DFT results

a-HfO2 between two W(110) contacts (6.2 extra O/nm²), Hf atom (bonded to 6 O at 2.05 to 2.42 Å and 1 N at 2.10 Å; bonded to the added N; 3.0 Å into the amorphous HfO2 from the electrode's outer plane) at N on O's site (1.3 Å outside the electrode's outer plane) in a stack; r2SCAN ΔSCF (remark: atoms' shifts narrowly missed their lab check; one small model of the interface; the stack has a lower, rebuilt form; without the defect, a final state screened by an electron from the metal, up to 1 eV under the poorly screened one; a final state screened by an electron from the metal, up to 1 eV under the poorly screened one; the frozen core made Hf's shifts 21% too large in test molecules); Hf 4f BE shift vs. the same atom without the defect: -0.33 eV
adsorbed SiH3 on tetragonal MoSi2(112) (Si termination, 6.5 I/nm² preadsorbed), slab cell with a surface area of 1.24 nm²; optB88-vdW//rev-vdW-DF2 (remark: the same calculation in rev-vdW-DF2 missed its lab check on clean surfaces; the surface itself rearranges; the layer has a lower arrangement that the search missed); formation energy referenced to gas-phase SiH4 and H2: 0.21 eV; change in adsorption energy relative to the clean surface (positive = weaker binding): 1.02 eV
Pt_6 cluster on W(110) with a 1/2 ML (2×1) O overlayer in threefold hollows, unreacted with the surface; r2SCAN+rVV10 (remark: this method missed its lab check; a larger cell may hold a lower, longer shape; rests on an intact structure that is metastable against reacting with the surface; the flat form isn't level); energy of the heaped or upright form relative to the flat-lying form: 0.02 eV
rock-salt MgO with 4 Zn for Mg in 16 formula units, one quasi-random cell, stress-free, space group Fmm2; r2SCAN+rVV10 (remark: not checked against measurements); effective number of neighbours coordinating zinc: 6; Δr_max(Zn) from the ideal site: 0.01 Å; Δr_max(O) from the ideal site: 0.04 Å
α-cristobalite SiO2(101) with 4.9 single silanols per nm², band of the torsion of OH bonded to Hf (one mode per cell) at the reacting site after the step O-Hf(OMe)3* + H2O → O-Hf(OH)(OMe)2* + MeOH (earlier: Hf(OMe)4 monomer binds at O-H and loses OMe as MeOH), 1.6 nm² cell; r2SCAN+rVV10 (remark: such values missed their lab check in r2SCAN+rVV10; the product may have lower forms; less sure, as it couples to atoms that were held); vibrational frequency in the harmonic approximation: 457 cm-1; harmonic vibrational frequency upon H-to-D isotopic substitution: 350 cm-1
monoclinic HfO2 (P2_1/c), Sc_Hf–H_i, charge -1, spin 1/2, about C1 symmetry, nucleus: Sc with 7 O at 2.10 to 2.23 Å and 1 H at 2.38 Å, part of the defect, 4.14 Å from the atom with the most spin; PBEsol on HSE06 geometries (remark: this charge is never the stable one); atomic spin population (Voronoi partitioning): 0.020 electrons
zinc-blende AsGa (F-43m), Be_Ga–Vac_As, spin magnetic moments of 0 and 1 μB in charge states 0 and -1, respectively, metastable in charge state 0; DD-r2SCAN + one-dimensional multiphonon theory with HSE06 coupling (remark: one charge is never the lowest (negative U); such values missed their lab check badly, and real capture can be far faster); electron trapping cross-section at 300 K, direct multiphonon mechanism, trap charge 0 before capture: 1.2e-15 cm²
hexagonal Ti (P6_3/mmc), P diffusing interstitially, highest-energy transition state of 3D migration, P neighboring 6 Ti, host Ti off-site; r²SCAN; nearest P–Ti separation: 2.27 Å; P–vacancy distance (vacancy on the nearest ideal Ti site): 1.50 Å; P jump distance: 1.35 Å